First-principles data

When the elementary step SiH4(ads) + Br(ads) → SiH3(ads) + HBr(ads) on the Si-terminated (10-12) surface of TaSi2 is calculated with harmonic transition-state theory on r2SCAN+rVV10//rev-vdW-DF2 (remark: the same calculation in rev-vdW-DF2 missed its lab check on barriers; only an estimate, as no saddle converged), the log10 of the forward rate constant in s⁻¹ at 200 °C, per site at unit coverages is -4.5, the log10 of the forward rate constant in s⁻¹ at 300 °C, per site at unit coverages is -1.3, the log10 of the forward rate constant in s⁻¹ at 400 °C, per site at unit coverages is 1.0 and the log10(k_rev/s⁻¹) at 300 °C, per site at unit coverages is 8.1.
We ran RPBE + transition-state theory with a kT/h prefactor on a regular indium–oxygen bond near the interface of amorphous SiO2 deposited on amorphous InGaZnO4 (model 2) (0.4 Å into the amorphous SiO2 from interface 1, total charge 0, reaction: among the atoms of In-O + HCl, a step that breaks In-O, In-O and In-O and forms In-O, In-O, In-Cl and Zn-O) (remark: one path at one site in one model; a more direct path may be much lower; an end point may not be fully relaxed; may include a change elsewhere in the stack; not checked against measurements) and found that its log10 of the forward rate per second (at 125 °C) is 6.6, its log10 of the forward rate per second (at 400 °C) is 9.4, its log10 of the reverse rate per second (at 125 °C) is 4.8 and its log10 of the reverse rate per second (at 400 °C) is 8.4.